rev-vdW-DF2 gives the band of the antisymmetric C-H stretch of CH3 bonded to N (mixed with the C-H stretch of CH3 bonded to Si and W; 2 modes per cell) at the reacting site after the step SiMe3(NMe2) → SiMe3* + NMe2* on pristine W(110) (1.1 nm² cell) (remark: the product may have lower forms) a mean bond length ⟨r⟩ of the stretching bonds of 1.108 angstrom.
optB88-vdW//rev-vdW-DF2 gives the reaction Ni(Me-amd)* + H* → Ni* + HMe-amd* on Ni/Si-terminated NiSi(010) (axes b < a < c) (HMe-amd: N,N'-dimethylacetamidine, Me-amd: N,N'-dimethylacetamidinate) (remark: the same calculation in rev-vdW-DF2 missed its lab check; the saddle is only one stage's, and another may be higher; DFT didn't follow the whole path) an E_act vs. separately adsorbed reactants of 1.30 eV.
r²SCAN+rVV10 gives one Au adatom at the triangular-microfaceted B step of the Co(0001) surface (remark: this method missed its lab check on barriers) an upper-terrace diffusion barrier (hopping) of 0.069 eV, a ledge diffusion barrier, hopping at the foot of the step of 0.340 eV, a step-down diffusion barrier via the hopping mechanism, relative to the upper-edge site of 0.274 eV, an ES barrier for descent by hopping, E_saddle(step) − E_saddle(terrace) of 0.188 eV, an Eex for descent of the step (from the upper edge) of 0.045 eV and an Ehrlich–Schwoebel barrier for exchange (step-descent saddle energy minus terrace saddle energy) of -0.042 eV.
r2SCAN gives an O atom (bonded to 2 In and 1 Ga at 1.86 to 2.24 Å) in a-InGaZnO (In:Ga:Zn = 3:1:1) (defect-free, quenched sample 6) (remark: such values missed their lab check; a learned potential made the glass) a ¹⁷O quadrupole coupling C_Q (eQV_zz/h) of 2.56 MHz and a η (EFG) of 0.76.